First-principles data

Crystal; Symmetry; Method; Remark; Mean separation ⟨d⟩ between cadmium and its 2 closest neighbors [Å]
Ag4CaCdN2I2; I4/mmm; GGA-PBE; doubtful; 2.223